| Compound | Symmetry | Case | Functional | Remark | Result |
|---|---|---|---|---|---|
| Hf2SnS6 | - | neutral S vacancy (V_S) in a sheet, 36-atom cell | HISS | - | theoretical largest energy gap near the Fermi level 1.720 eV; theoretical occupied-unoccupied gap 1.720 eV |
| Sc3Hf2N4 | C2/m | (001) slab, 6.7 Å film | r²SCAN | - | D(E) averaged from about 0.2 eV below to about 0.2 eV above EF 0.602 states/eV per atom |
| GaAlSSe2 | Cc | (010) slab, 5.7 Å film | HSE06 | - | theoretical direct gap Eg,dir 2.682 eV |
| Na2UO3 | C2/m | (010) slab, 15.3 Å film | PBEsol | doubtful | theoretical electronic band gap 0.0 eV |
| Ti4ZnGe7 | I-4m2 | Si substituting for Ge (site 3 of 5), 3.57% Si | LDA | - | D(E) averaged from about 0.4 eV below to about 0.4 eV above EF 0.402 states/eV per atom |
| Hf3Ir3Co3Al2In | Imm2 | - | r²SCAN | - | avg. distance from In to its 8 NNs 2.769 Å |
| SiC3N4 | Pm | - | PBEsol | - | harmonic average of the effective mass of holes over crystal directions 0.694 m₀; formation energy referenced to the Pnnm phases of CN and SiN 226.1 meV atom⁻¹ |
| 2H-YCuO2 | P63/mmc | Sb substituting for Cu, 1 in 8 | r²SCAN | - | unit-cell edge length a 3.523 Å; c 11.57 Å; doped-site bond distance d_avg, averaged over the 2 nearest neighbours 2.151 Å; atomic volume change ΔΩ/Ω0 1.564 % |